K$_{3}$Hg$_{4}$F$_{12}$ [Pm], start: r²SCAN by G0W0 from r²SCAN -> quasiparticle weight Z at the Fermi level by G0W0 from r2SCAN 0.483, narrowing of the bands at the Fermi level by G0W0 from r2SCAN -6 %, occupied bandwidth by G0W0 from r2SCAN 6.64 eV
Sc$_{3}$SnN$_{2}$ [P6$_{3}$/mmc], start: r²SCAN by G0W0 from r²SCAN -> quasiparticle weight Z at the Fermi level by G0W0 from r2SCAN 0.71, narrowing of the bands at the Fermi level by G0W0 from r2SCAN -7 %, occupied bandwidth by G0W0 from r2SCAN 10.98 eV
YPdAg$_{2}$ [I4/mmm], start: r²SCAN by G0W0 from r²SCAN -> quasiparticle weight Z at the Fermi level by G0W0 from r2SCAN 0.74, narrowing of the bands at the Fermi level by G0W0 from r2SCAN -3 %, occupied bandwidth by G0W0 from r2SCAN 7.28 eV
Cs2Sb3Te6 [C2/m], start: r²SCAN by G0W0 from r²SCAN -> quasiparticle weight Z at the Fermi level by G0W0 from r2SCAN 0.663, narrowing of the bands at the Fermi level by G0W0 from r2SCAN -4 %, occupied bandwidth by G0W0 from r2SCAN 5.07 eV
Ba$_{2}$NbO$_{4}$ [I4/mmm], start: r²SCAN by G0W0 from r²SCAN -> quasiparticle weight Z at the Fermi level by G0W0 from r2SCAN 0.576, narrowing of the bands at the Fermi level by G0W0 from r2SCAN 3 %, occupied bandwidth by G0W0 from r2SCAN 1.37 eV
YPt$_{2}$Au$_{3}$ [Imm2], start: r²SCAN by G0W0 from r²SCAN -> quasiparticle weight Z at the Fermi level by G0W0 from r2SCAN 0.74, narrowing of the bands at the Fermi level by G0W0 from r2SCAN 5 %, occupied bandwidth by G0W0 from r2SCAN 9.60 eV
ZrTa$_{2}$N [I4/mmm], start: r²SCAN by G0W0 from r²SCAN -> quasiparticle weight Z at the Fermi level by G0W0 from r2SCAN 0.72, narrowing of the bands at the Fermi level by G0W0 from r2SCAN 2 %, occupied bandwidth by G0W0 from r2SCAN 6.93 eV
FeCo3Al2 [P4/mmm], start: r²SCAN by G0W0 from r²SCAN -> quasiparticle weight Z at the Fermi level by G0W0 from r2SCAN 0.64, narrowing of the bands at the Fermi level by G0W0 from r2SCAN 11 %, occupied bandwidth by G0W0 from r2SCAN 11.32 eV
Cu3Au-type Pt$_{3}$Pb, start: r²SCAN by G0W0 from r²SCAN -> quasiparticle weight Z at the Fermi level by G0W0 from r2SCAN 0.70, narrowing of the bands at the Fermi level by G0W0 from r2SCAN 3 %, occupied bandwidth by G0W0 from r2SCAN 8.30 eV
W2As3 [C2/m], start: r²SCAN by G0W0 from r²SCAN -> quasiparticle weight Z at the Fermi level by G0W0 from r2SCAN 0.72, narrowing of the bands at the Fermi level by G0W0 from r2SCAN -1 %, occupied bandwidth by G0W0 from r2SCAN 7.38 eV
LiSb$_{4}$Te$_{7}$ [P3m1], start: r²SCAN by G0W0 from r²SCAN -> quasiparticle weight Z at the Fermi level by G0W0 from r2SCAN 0.717, narrowing of the bands at the Fermi level by G0W0 from r2SCAN -2 %, occupied bandwidth by G0W0 from r2SCAN 5.80 eV
half-Heusler MgCuSn, start: r²SCAN by G0W0 from r²SCAN -> quasiparticle weight Z at the Fermi level by G0W0 from r2SCAN 0.73, narrowing of the bands at the Fermi level by G0W0 from r2SCAN 1 %, occupied bandwidth by G0W0 from r2SCAN 5.58 eV
TiN (titanium mononitride), start: r²SCAN by G0W0 from r²SCAN -> quasiparticle weight Z at the Fermi level by G0W0 from r2SCAN 0.66, narrowing of the bands at the Fermi level by G0W0 from r2SCAN 2 %, occupied bandwidth by G0W0 from r2SCAN 8.57 eV
Nb3S2 [I4/mmm], start: r²SCAN by G0W0 from r²SCAN -> quasiparticle weight Z at the Fermi level by G0W0 from r2SCAN 0.72, narrowing of the bands at the Fermi level by G0W0 from r2SCAN 5 %, occupied bandwidth by G0W0 from r2SCAN 7.67 eV
KHf3Te6 [C2/m], start: r²SCAN by G0W0 from r²SCAN -> quasiparticle weight Z at the Fermi level by G0W0 from r2SCAN 0.647, narrowing of the bands at the Fermi level by G0W0 from r2SCAN -10 %, occupied bandwidth by G0W0 from r2SCAN 5.83 eV